Simulation summary

polar orthorhombic (Pca21) ZrO2 with Gd on 6.25% of the cation sites, Ga on 6.25% of the cation sites and compensating vacancies on 3.12% of the O sites, stress-free, one quasi-random Zr28Gd2Ga2O62 cell / r2SCAN+rVV10 (remark: not checked against measurements; uncertain, as one strain is very soft) / Hill bulk modulus 169 GPa / Hill shear modulus 65 GPa